Computed values

[PET-OMat, on slabs that it relaxed and DFT didn't] Al1 Ba1 Cu2 (space group R-3m): mean surface energy of the equilibrium shape, from slabs that a learned potential alone relaxed = 0.66 J/m², share of the equilibrium shape on its main form of face, from slabs that a learned potential alone relaxed = 29 %, flatness of the equilibrium shape, from slabs that a learned potential alone relaxed = 1.45, elongation of the equilibrium shape, from slabs that a learned potential alone relaxed = 1, sphericity of the equilibrium shape, from slabs that a learned potential alone relaxed = 0.93